First-principles data

Compound & Symmetry & Case & lab value & Theory & Remark & Result \\
\hline
MgCuP & F-43m & (110) surface, 8.2 Å film & - & HSE06 & - & calculated band gap E_g 1.1 eV \\
Zr₄PtCu intermetallic & P4/mmm & (1 1 0) face, 9.3 Å thick film & - & HSE06 & - & calculated band gap E_g 0.0 eV \\
La5Ir2Zn5 & C2/m & (100) surface, 11.5 Å film & - & PBEsol & - & surface energy σ 1.0 J/m2 \\
Ta₃Nb₂Pt intermetallic & Cmmm & - & - & MACE-MPA-0 (machine-learned potential) & - & mean atomic volume 18 A^3/atom \\
Zr₆CO & R32 & neutral missing zirconium atom (next to 2 O), 32 atoms/cell & - & r²SCAN+D3(BJ) & - & average DOS within approximately ±0.4 eV of the Fermi level 0.783 states/eV per atom \\
InAl₅ intermetallic & P4/mmm & (1 1 0) face, 8.3 Å thick film & - & r²SCAN+rVV10 & - & work function Φ 4.3 eV \\
Cs2NpBr6 & Fm-3m & (111) surface, 19.0 Å film & - & PBEsol & doubtful: the run may have ended in a false, metastable or unconverged electronic or spin state & surface energy σ 0.0 J/m2 \\
Ru2Ni6Si3Ge & Pm & - & - & PET-OMat-S (machine-learned potential) & - & mean atomic volume 12 A^3/atom \\
Hf₄V₃Fe₃W₂ intermetallic & R3̄m & - & - & r2SCAN & - & average DOS within approximately ±0.4 eV of the Fermi level 0.970 states/eV per atom; spin polarisation in the vicinity of the Fermi level 16.04 %; maximum spin magnetic moment on a single atom 2.367 Bohr magnetons \\
Li₄ZnN₂ (lithium zinc nitride) & R3̄m & (112̄0) face, 3.6 Å thick film & - & HSEsol & - & calculated smallest direct gap 1.998 eV \\
FeCoNi₄ intermetallic & P3m1 & - & - & PET-OMat-S (machine-learned potential) & - & formation energy per atom 0.0 eV atom⁻¹ \\
ErVO4 & I41/a & - & - & HSE06 & - & calculated band gap E_g 4.3 eV \\
CdBr₂ (cadmium bromide) & P6₃mc & - & CdBr2 (R-3m): band gap 4.47 eV & evGW0@PBEsol & - & calculated band gap E_g 4.6 eV \\
Li₃Ca₂Sc₃ intermetallic & Amm2 & - & - & PBEsol & doubtful: the cell and its end members may not have kept one structure & ΔH_mix relative to Ca₅Sc₃ (Cmmm) and Li₅Sc₃ (Cmmm) 33.83 meV/atom \\
CoPt₂Cu intermetallic & I4/mmm & - & - & PBEsol & - & mean atomic volume 13 A^3/atom \\
V₂CoNiSi₂ (vanadium cobalt nickel silicide) & R3̄m & (112̄0) face, 5.7 Å thick film & - & r2SCAN & - & average DOS within approximately ±0.2 eV of the Fermi level 0.661 states/eV per atom; spin polarisation in the vicinity of the Fermi level 25.71 %; maximum spin magnetic moment on a single atom 2.173 Bohr magnetons \\
AuCu2Al3 & P4/mmm & - & - & LDA & - & calculated band gap E_g 0.0 eV \\
Cu₂Ti₃CrS₈ (copper titanium chromium sulfide) & R3̄m & neutral copper antisite on the titanium site, relative to the pure elements, supercell of 28 atoms & - & HSE06 & not the ground state; doubtful: it includes the strain energy of another functional's geometry & formation energy E_f 4.3 eV \\
MgRhGa intermetallic & P31m & - & - & r2SCAN & - & length of lattice vector a 6.531 Å; unit cell dimension c 3.936 Å \\
NbW₄Mo₂ intermetallic & Fmm2 & (1 0 0) face, 7.9 Å thick film & - & r²SCAN+SOC & doubtful: it includes the strain energy of another functional's geometry & surface energy σ 3.8 J/m2 \\
CrPO₅ & Cc & chromium-site tungsten, substituted fraction x = 1/4 & - & WC & doubtful: it includes the strain energy of another functional's geometry & ΔE_sub -1.7 eV \\
La₈Bi₂Sb₃AsTe₂ & P1̄ & - & - & PET-OMat-S (machine-learned potential) & - & K_0 52 GPa \\
ZnCd₃Se₈ (zinc cadmium selenide) & R3̄ & - & - & PBEsol & - & volumetric mass density 6.215 g/cm^3; mean nearest-neighbour (NN) spacing 2.500 Å; length of lattice vector a 9.282 Å; unit cell dimension c 11.11 Å; average distance d_avg from Cd to the 6 nearest atoms 2.794 Å; average distance d_avg from Zn to the 6 nearest atoms 2.618 Å \\
Fe₃Ir₁₃ intermetallic & Amm2 & neutral iron antisite on the iridium site (site 3 of 7), 32 atoms/cell & - & LDA & - & average DOS within approximately ±0.4 eV of the Fermi level 1.132 states/eV per atom; spin polarisation in the vicinity of the Fermi level 0.55 %; net μ_spin per cell 16.79 Bohr magnetons; maximum spin magnetic moment on a single atom 2.457 Bohr magnetons \\